PBEsol run on Sr3NbFe2O9 [P-3m1], neutral Sr vacancy (site 1 of 2), 45-atom cell, from the pure elements finished: E_f = 6.72 eV
r²SCAN run on monoclinic Cd₉Al₂Zn₁₃O₂₄ [Cm], small pair separation (remark: doubtful: the reference from which the result counts may be unsound) finished: E(pair) − E(isolated defects) = 0.852 eV
r²SCAN run on monoclinic Ba₂Mg₂ScBi₄(001) surface [C2/m], 7.2 Å thick layer finished: γ_surf = 0.48 J m⁻²
LDA run on Ge5Si2C [Pm], Al substituting for Ge (site 4 of 5), 5% Al finished: DOS within ~0.4 eV of E_F = 0.149 states/eV per atom
PBEsol run on SrCuBi [P-6m2], Sb substituting for Bi, 1 in 8 finished: energy of substitution = -0.51 eV
HSE06 run on tetragonal Zn₂PBr [P4̄m2], S_Br defect, on 1 of 8 sublattice sites (remark: doubtful: it includes the strain energy of another functional's geometry) finished: energy of substitution = 1.24 eV
r²SCAN run on Ba3Al2Ge2 [Immm] finished: enthalpy of formation = -0.59 eV/atom
HSE06 run on Pt9Pd2Sb [P4/mmm], Au substituting for Pd, 1 in 8 finished: DOS within ~0.4 eV of E_F = 0.810 states/eV per atom
HSE06 run on Fr2SnI4 [I4/mmm] finished: volume per atom = 54.8 Å3/atom
r²SCAN run on hexagonal Ag₃Al(112̄0) surface [P6̄m2], 8.7 Å thick layer finished: DOS within ~0.2 eV of E_F = 0.302 states/eV per atom
r²SCAN+D3(BJ) run on alpha-La₂W₂O₉ finished: calculated largest energy gap near the Fermi level = 3.457 eV, calculated HOMO-LUMO energy gap ΔE_HL = 3.457 eV
PBEsol run on trigonal La₂AgIn₃ [P3m1], neutral In_Ag defect, 36-atom simulation cell finished: DOS within ~0.4 eV of E_F = 0.481 states/eV per atom
PBEsol run on Zr2N2Te [P63/mmc] finished: bulk modulus B = 142 GPa
r²SCAN run on orthorhombic Ba₂HfOS₃ [Immm], P_S defect (next to 1 Hf), on 1 of 15 sublattice sites (remark: doubtful) finished: maximum local spin moment = 0.553 μ_B
HISS run on tetragonal LaCu₂GaGe(100) surface [P4/nmm], 6.3 Å thick layer finished: calculated band gap = 0.00 eV
HISS+SOC run on Ca2CdAsBi [Cmc21] finished: calculated minimum vertical band gap = 0.754 eV
HSE06 run on trigonal Zr₃W₃Al₂C₄ [P3̄m1], neutral v_Al defect, 48-atom cell, chemical potentials of the pure elements (remark: doubtful: it includes the strain energy of another functional's geometry) finished: E_f = 3.04 eV
r²SCAN run on trigonal Pt₇Cu₂ [P3̄1m], Fe_Cu defect, on 1 of 6 sublattice sites finished: DOS within ~0.4 eV of E_F = 0.919 states/eV per atom, spin polarization near E_F = -4.19 %, cell spin magnetic moment = 5.275 μ_B, maximum local spin moment = 3.628 μ_B
BEEF-vdW run on cubic Pd₆Zn₂B(111) surface [Fm3̄m], 18.3 Å thick layer (remark: doubtful: it includes the strain energy of another functional's geometry) finished: γ_surf = 1.19 J m⁻²
r²SCAN+SOC run on Pt2Pd7 [P-31m], neutral Pt vacancy, 27-atom cell finished: DOS within ~0.4 eV of E_F = 1.539 states/eV per atom
HSE06 run on Mg₄PtPdGe₂, (112̄0)-oriented film, thickness ≈ 9 Å, Cd substituted for the outermost Mg finished: calculated band gap = 0.00 eV
LDA run on MgHgSe2 [Cm], (010) surface, 4.3 Å film finished: electron affinity = 4.00 eV
HSE06 run on hexagonal Zr₃NiCu₂Al₃(101̄0) surface [P6̄2m], 5.6 Å thick layer (remark: doubtful: it includes the strain energy of another functional's geometry) finished: γ_surf = 2.17 J m⁻²
PBEsol run on tetragonal Rb₂AgAuH₆(100) surface [I4/mmm], 5.8 Å thick layer finished: electron affinity = 1.89 eV